Simulation summary

- zinc-blende GeSi (F-43m), Y on Si's site, ordered model, charge +1, Y relaxed off the site: hybrid DFT (HSE06) (remark: rough, as its electronic state depends on the k-points) interatomic distance from Y to each of its 2 nearest Ge among the neighbours of Y and of its original site 2.71 angstrom, spring constant for stretching between yttrium and each of the 2 closest germanium atoms adjacent to it or to its initial position 6.2 eV/Å², interatomic distance between Y and the 3rd through 4th nearest of the germanium atoms neighboring it or its unrelaxed position 2.86 angstrom, Y–Ge stretching force constant for the 3rd to 4th nearest Ge among the neighbors of Y and of its initial site 4.8 eV/Å²